First-principles data

Ir4Bi4TeSe3 (R3) by HISS → bulk modulus 138 GPa